{"compound": "o-HfO2", "space_group": "Pca21, orthorhombic", "system": "substitutional Ta on the Hf site adjacent to substitutional La on the Hf site, charge -1, spin 1/2, about C1 symmetry, nucleus: La with 8 O at 2.21 to 2.89 Å, part of the defect, 3.57 Å from the atom with the most spin", "method": "DD-PBE0 on HSE06 geometries", "remark": "the electron may be partly the host's own", "Voronoi spin population of the atom [electrons]": 0.015}
{"compound": "C-type Y2O3", "system": "substitutional Hf on the Y site, charge 0, spin 1/2, on the Y site with 6 O at a mean 2.28 Å, about C1 symmetry, nucleus: Hf with 6 O at 2.06 to 2.14 Å, part of the defect, 3.5 Å from the atom with the most spin", "method": "DD-PBE0 on HSE06 geometries", "Voronoi spin population of the atom [electrons]": 0.004}